Calculated properties

formula	symmetry	system	functional	remark	result	experiment
trigonal GeSi5(11-20) surface	P3m1	H-terminated 7.8 Å slab	DFT (PBEsol)	-	centre-to-centre vertical distance between the film's highest and lowest atoms other than hydrogen 5.865 Å; minimum pair distance r_min (H atoms omitted) 2.342 Å	-
KI	Pm-3m	(110) surface, 6.1 Å film	PBE0@PBE	-	electron affinity χ 1.4 eV	KI (Fm-3m): electron affinity = 1.1 eV
rhombohedral PbCdSeTe	R3m	neutral missing lead atom, biaxial ε_∥ = +3%, (0001) plane in the ordered lattice's basis, cell size 28 atoms	DFT (PBEsol)	-	average outward displacement of the defect's nearest neighbors 0.131 Å; maximum atomic displacement in the host lattice 0.221 Å	-
δ3-molybdenum mononitride	-	neutral missing molybdenum atom (site 1 of 2), 32-atom host supercell, N-rich regime	r2SCAN meta-GGA	-	ΔE_f 0.0 eV	-
monoclinic ordered Si2.5Ge0.5C2	Cm	neutral missing silicon atom (next to 2 C), 30-atom simulation cell	r2SCAN meta-GGA	-	electronic density of states near the Fermi level (within about 0.4 eV) 0.131 states/eV per atom	-
rock-salt scandium nitride(110) surface	-	7.9-Å-thick slab	AM05	-	electron work function 2.7 eV	-
tetragonal Ta2VC3	I4/mmm	-	DFT (PBEsol)	-	length of lattice vector a 3.084 Å; cell parameter along the c axis 13.11 Å; ρ 11.96 g/cm³; mean nearest-neighbour distance 2.132 Å; minimum atomic pair distance r_min 2.108 Å	-
rhombohedral InGaScAlO6	R3	-	MACE-MPA-0 (machine-learned potential)	-	heat of formation -2.6 eV per atom	-
tetragonal FeCo8Se6S2	I4/mmm	-	DFT (PBEsol)	-	electronic density of states near the Fermi level (within about 0.4 eV) 0.556 states/eV per atom	-
spinel cadmium indate	-	-	DFT (PBEsol)	doubtful	relative permittivity ε_r (electronic contribution, averaged over directions) 5.074; n_avg (long-wavelength limit, mean over directions) 2.252	-
MgZn2-type Be2Cr	-	neutral boron interstitial defect, 36-atom simulation cell	DFT (PBE)	doubtful	electronic density of states near the Fermi level (within about 0.4 eV) 0.369 states/eV per atom	-
trigonal AuSb2GaTe5	P3m1	neutral missing gold atom, relative to the pure elements, supercell of 36 atoms	PET-OMat-S (machine-learned potential)	doubtful: it includes the strain energy of another functional's geometry	ΔE_f 0.3 eV	-
monoclinic In3GaAl2As6	Pm	-	DFT (PBEsol)	doubtful: the gap is so narrow that the bands may be inverted	m_e* 0.03 mₑ	-
YAuGe	P63mc	-	DFT (PBE)	-	heat of formation -0.9 eV per atom	-
hexagonal delafossite ScCuO2(11-20) surface	-	6.5-Å-thick slab	r²SCAN+D3(BJ)	-	calculated VBM–CBM gap 2.5 eV	bulk ScCuO2 (phase not stated): band gap = 3.5 eV
trigonal Sc2Ge2S5	P-3m1	-	rev-vdW-DF2	-	calculated lowest direct bandgap 0.945 eV	-
trigonal Sc4GeTe7	P-3m1	substitutional antimony on the tellurium site (site 4 of 4), site fraction 1/21	SevenNet-0 (machine-learned potential)	doubtful: it includes the strain energy of another functional's geometry	energy of substitution 0.9 eV	-
rhombohedral NaSbSSe(11-20) surface	R3m	10.2-Å-thick slab	HSE06@PBE	-	IP 5.0 eV	-
TaNbO5	Immm	Hf substituting for Nb, 1 in 4	optB88-vdW	doubtful	total spin moment per cell 0.001 μB; largest single-site spin moment (m_max) 0.000 μB	-
Sc3InN4	P21/m	(010) surface, 4.9 Å film	PET-OMat-S (machine-learned potential)	-	surface formation energy 2.4 J m-2	-
trigonal Mg4GeSiO8	P3m1	neutral missing magnesium atom (site 2 of 2), relative to the pure elements, supercell of 28 atoms	DFT (PBE)	doubtful: it includes the strain energy of another functional's geometry	ΔE_f 10.3 eV	-
monoclinic NiAg2Cu2Al5(010) surface	Cm	8.2-Å-thick slab	r2SCAN meta-GGA	doubtful	electronic density of states near the Fermi level (within about 0.2 eV) 0.308 states/eV per atom	-
NiPd	-	(110) surface slab, ≈8-Å-thick layer, film plane {100} in the underlying cubic frame, outermost Ni exchanged for Cu	r2SCAN meta-GGA	-	electron work function 4.8 eV	-
LiAlO2	P41212	-	HSE06@PBE	-	calculated VBM–CBM gap 6.4 eV	-